First-principles data

Calculations on gaseous ZrCl3(hfac)⁻ (doublet, anion of: trichloro(hexafluoroacetylacetonato)zirconium) with ωB97X-D3(BJ) yield a narrowest Cl–Zr–O angle of 88 degrees, a widest Cl–Zr–O angle of 170 degrees and an oxygen–zirconium–oxygen angle of 82 degrees.